Within LAK on r2SCAN geometries, a Ga atom (bonded to 5 O; 3.04 Å from the defect) at interstitial H (charge +1; as a hydroxyl; nearest metals Ga at 2.4 Å, Ga at 2.5 Å, Ga at 2.6 Å, Ga at 3.0 Å and Ga at 3.4 Å) in amorphous indium-gallium oxide (1:5 In:Ga) (remark: such values missed their lab check; a learned potential made the glass) is found to have a ⁷¹Ga C_Q of 15.9 MHz. A Ga atom (bonded to 4 O; 2.50 Å from the defect) at an O vacancy holding two H (charge 0; as two H on metals; the missing O was bonded to 3 Ga; nearest metals Ga at 1.7 Å, Ga at 1.9 Å, Ga at 2.0 Å, Ga at 3.2 Å and Zn at 3.2 Å) in amorphous Ga-Zn oxide (Ga:Zn = 5:1) was studied in HSE06 on r2SCAN geometries (remark: such values missed their lab check; a learned potential made the glass; includes a lasting rearrangement of the glass), where its ⁷¹Ga C_Q equals 16.8 MHz. Within LAK on r2SCAN geometries, a Ga atom (bonded to 4 O at 1.84 to 1.93 Å) in amorphous Ga2O3 (defect-free, quenched sample 5) (remark: such values missed their lab check; a learned potential made the glass) is found to have a ⁷¹Ga C_Q of -16.2 MHz.